Computed values

compound  case  theory  remark  result
N-substituted t-phase HfO₂ (space group P42/nmc), 3.12% of anion sites N, 1.56% of O sites vacant for charge compensation  clamping: polar-phase (111) plane at -2% biaxial strain, orientation: lowest in energy for this phase, cell: Hf₃₂O₆₁N₂  DFT-PBEsol  the same calculation in r2SCAN+rVV10 missed its lab check; the tetragonal cell is distorted, and is tetragonal only on average  energy relative to the polar Pca21 film 24.6 meV per formula unit
reaction Pt(CH3)3(Cp)* → Pt(cyclo[CCHCHCHCH])(CH3)3* + H* on Si-terminated PtSi(011) (axes b < a < c) precovered with 5.7 Cl per nm²  supercell area of 1.58 nm²  optB88-vdW//rev-vdW-DF2  the same calculation in rev-vdW-DF2 missed its lab check on clean surfaces' barriers; the surface itself rearranges; the layer rearranges into a higher form than its reference, and a lower one may exist; it binds differently on the clean surface  energy of the transition state less that on the clean surface, both relative to the gas 0.93 eV
hydroxylated β-Ga2O3(010), with 5.8 terminal OH and 5.8 bridging OH per nm²  Sn atom (in C4H13N2OSn; bonded to 2 N and O, and to 3 O of the surface) of the adsorbed product of the step O-Sn(NMe2)3* + H2O → O-Sn(NMe2)2(OH)* + HNMe2 (earlier: Sn(NMe2)4 binds at O-H and loses NMe2 as HNMe2), coverage 0.73 per nm²  r²SCAN ΔSCF on r²SCAN+rVV10 geometries  not checked against measurements; the product may have lower forms  core-level Sn 3d5/2 binding-energy shift (relative to Sn bonded to 4 N in gaseous Sn(NMe2)4) 0.20 eV; initial-state part of the Sn 3d5/2 shift (relative to Sn bonded to 4 N in gaseous Sn(NMe2)4) 0.93 eV; final-state (screening) part of the Sn 3d5/2 shift (relative to Sn bonded to 4 N in gaseous Sn(NMe2)4) -0.73 eV
hydroxylated α-Al2O3(0001), with 15.3 bridging OH per nm²  surface O atom (bonded to H and 2 Al, and to Al of the adsorbate; donating 2 H bonds to O; 0.1 Å above the adsorbate-free surface's top heavy atom) beside the adsorbed product of the step O-AlMe(OiPr)* + O3 → O-AlMe(OCMe2-OOOH)* (earlier: AlMe2(OiPr) monomer binds at O-H and loses Me as CH4), coverage 0.73 per nm²  PBEsol ΔSCF on r²SCAN+rVV10 geometries  its lab check passed, but had no case like this; the product may have lower forms  core-level O 1s binding energy (from the vacuum level of the adsorbate-free surface, calibrated to one measured line) 536.21 eV; core-level O 1s binding-energy shift (relative to the substrate's own line) 1.87 eV